Computed values

1. K2H2SSe [Pm]: rMGGAC conduction-band effective mass 0.47 m_e
2. FrLiHgS2 [I-4m2]: MS-B86bl conduction-band effective mass 0.21 m_e
3. Ga2Al2PSb3 [Cm]: HSE06 conduction-band effective mass 0.13 m_e
4. HgIn2SeTe3 [P1]: optPBE-vdW conduction-band effective mass 0.06 m_e
5. TiSi2C3 [P3m1]: MS1 (remark: doubtful) conduction-band effective mass 0.83 m_e
6. CaThI4Br2 [C2]: rVV10 conduction-band effective mass 1.22 m_e
7. SrPbHg2O2S2 [P3m1]: mBEEF conduction-band effective mass 0.31 m_e
8. Rb3Sc2AlSb3H3 [R3]: PBEsol conduction-band effective mass 1.04 m_e
9. SrPbHgO2ICl [Cm]: mBJ conduction-band effective mass 1.43 m_e
10. PbCuAgGeS3Se [P1]: HSE06 (remark: doubtful) conduction-band effective mass 0.39 m_e
11. ScHBrI [R3m]: rev-vdW-DF2 conduction-band effective mass 1.14 m_e
12. KCdP [P63/mmc]: PBEsol conduction-band effective mass 0.04 m_e
13. ordered LiAlSe1.5Te0.5 [C2]: PBEsol conduction-band effective mass 0.35 m_e
14. ordered Cs1.5Rb0.5N3I [P4]: HSE06 (remark: doubtful) conduction-band effective mass 0.68 m_e
15. KBa2TaO5 [Immm]: r2SCAN+D3(BJ)-ATM (remark: doubtful) conduction-band effective mass 1.55 m_e
16. ZnAlPSe [R3m]: r²SCAN conduction-band effective mass 0.36 m_e
17. LaLuV2O8 [I-4m2]: HISS conduction-band effective mass 1.07 m_e
18. La5AgS8 [F-43m]: PBEsol conduction-band effective mass 0.69 m_e
19. MgBe4S2Se3 [R3m]: r²SCAN conduction-band effective mass 0.39 m_e
20. CaNbSbO6 [Cm]: MS1 (remark: doubtful) conduction-band effective mass 0.73 m_e
21. LuGaB2O6 [R-3]: LDA conduction-band effective mass 0.66 m_e
22. Cs2ZnO2 [I4/mmm]: OFR2 conduction-band effective mass 0.52 m_e
23. In2Ga2S3Se [Cm]: HSE06+D3(BJ) conduction-band effective mass 0.21 m_e
24. Rb2MnI4 [I4/mmm]: PBEsol conduction-band effective mass 2.57 m_e
25. Ga2SSe2 [Imm2]: PBEsol+D4 conduction-band effective mass 0.15 m_e
26. CaCu2SiS4 [I-42m]: HSE06 (remark: doubtful) conduction-band effective mass 0.62 m_e
27. Na2ThAs2 [P-3m1]: PBEsol conduction-band effective mass 0.52 m_e
28. NaLi2TlI4 [Cmmm]: PBEsol (remark: doubtful: two programs disagree under PBEsol) conduction-band effective mass 0.40 m_e
29. Pb6S5Te [C2/m]: AM05 (remark: doubtful) conduction-band effective mass 0.14 m_e
30. Cu3Y3SeS5 [P31m]: SOGGA conduction-band effective mass 0.13 m_e
31. Ba3SSe2 [Immm]: r²SCAN (remark: doubtful) conduction-band effective mass 0.43 m_e
32. Cs2MgPbSe3S [Cm]: PBEsol (remark: doubtful) conduction-band effective mass 1.11 m_e